harmonic transition-state theory on RPBE//rev-vdW-DF2 run on dissociation of adsorbed N₂H₄ into 2 adsorbed NH₂ on Mo(110) at an O precoverage of 8.0 nm⁻², in-plane cell area 1.12 nm² (remark: any barrier to entering the layer is left out) finished: decadic logarithm of the reactive sticking coefficient at 300 °C in the absence of blocking by the layer = -2.6
rev-vdW-DF2 run on N₂ on Al-terminated Al₃Ta(110) (remark: this method missed its lab check) finished: binding energy to the surface (negative if bound) = -0.12 eV, formation energy relative to NH₃(g) and H₂(g) = 1.57 eV
r²SCAN ΔSCF run on am-InGaZnO₄, In atom (neighbours O at 2.05, 2.06, 2.13 and 2.39 Å; H at 1.91 Å; nearest metal Zn at 3.17 Å; 1.86 Å from the defect) at an O vacancy holding one H (charge +1; as H on metal; the missing O was bonded to 3 In and 1 Ga; nearest metals In at 1.9 Å, In at 2.1 Å, Ga at 2.4 Å, In at 2.4 Å and Ga at 3.3 Å) (remark: not checked against measurements; a learned potential made the glass; includes a lasting rearrangement of the glass; without the cell's charged background, about 0.2 eV higher per unit of positive charge) finished: In 3d core-level shift (CLS) from the mean In binding energy in the pristine film = 0.24 eV
HSE06 on r²SCAN geometries run on an extra Zn atom in amorphous SiO2 with one OH group to six Si, Fermi level at mid-gap (remark: not checked against measurements; the glass is a bond-switching model; no lower charge was tried) finished: ground-state charge state = 0.00 e
HSE06 on r²SCAN geometries run on GaN (P63mc) with Se on 2.78% of the N sites (1.2×10²¹ cm⁻³), periodic array of neutral dopants, at the undoped r2SCAN lattice, no spin-orbit coupling (remark: not checked against measurements) finished: host-core-aligned shift of the valence band maximum (VBM) with doping = 0.003 eV, remaining spectral weight at the top of the valence band = 95 %, projection of the VBM state onto Se = 5.1 %, host-core-aligned shift of the conduction band minimum (CBM) with doping = -0.137 eV, retained spectral weight at the conduction band minimum (CBM) = 96 %, percentage contribution of selenium to the conduction band minimum (CBM) = 0.8 %
ωB97X-D3(BJ) run on gas-phase reaction Si(CH3)3(OCH3) + Si(CH3)(OSiH3)3 → Si(CH3)4 + Si(OCH3)(OSiH3)3, second reactant: a molecular model of a methyl; surface modeled: a low-k organosilicate finished: ΔS‡(298 K, 1 bar) relative to separated reactants on the singlet surface = -248.8 J/(mol K), change in zero-point energy on going from the free reactants to the singlet transition state = 12.2 kJ/mol
HSE06 on r²SCAN+rVV10 geometries run on Mg-doped layered hexagonal ZnO (50% of cation sites, layers held flat), pinned to the wurtzite polymorph's (0001) surface mesh, biaxial in-plane strain of +3%, cation disorder from a single Zn₂₄Mg₂₄O₄₈ SQS (remark: not checked against measurements) finished: highest occupied eigenvalue with the wurtzite film's set to zero (anion alignment) = 0.32 eV, ΔEc (conduction-band edge minus that of the wurtzite film, anion-referenced) = 0.47 eV
CCSD(T)//ωB97X-D3(BJ) run on the gas-phase dissociative ionization e⁻ + AlH(CF3) → AlH⁺ + CF3 + 2 e⁻ (remark: not checked against measurements) finished: thermochemical onset at 0 K = 10.15 eV
r²SCAN on r²SCAN+rVV10 geometries run on hydroxylated monoclinic HfO₂ (-111) facet with 2.3 terminal OH and 2.3 μ-OH groups per nm², intact adsorbed ZrCp(NMe2)3, coverage 0.76 × 10¹⁴ cm⁻² finished: adsorbate-induced vacuum level shift relative to the adsorbate-free surface = -1.01 eV
GGA-PBEsol run on scandium trialuminide in Pm-3m, randomly located oxygen interstitial defects (O_i), 12.0 defects per 100 lattice sites finished: atomic RMSD from ideal lattice sites = 0.12 Å, largest principal strain against the perfect crystal at equal volume (in any cell, uncertain by up to 2 points) = 0.4 %, average number of Al neighbors per interstitial atom = 3, average number of Sc neighbors per interstitial atom = 1
BEEF-vdW on rescaled rev-vdW-DF2 geometries run on Si-terminated CoSi₂(111) slab with one Ni atom substituted for Si in its uppermost atomic plane, Ni does not stay on-site when relaxed (remark: the same calculation in rev-vdW-DF2 missed its lab check on pure metals; the thin clean slab is slightly more stable with its upper planes slid) finished: E_sub (Ni replacing Si, vs. solid Si and FM solid Ni) = 0.18 eV, segregation energy ΔE_seg referenced to a like site 6.1 Å beneath the surface (negative values favour this site) = -0.47 eV
r²SCAN+rVV10//rev-vdW-DF2 run on CH₂N* dissociation to HCN* + H* on the NiAl(110) surface exposing both Al and Ni (remark: the same calculation in rev-vdW-DF2 missed its lab check) finished: forward activation barrier from the adsorbed reactant = 1.22 eV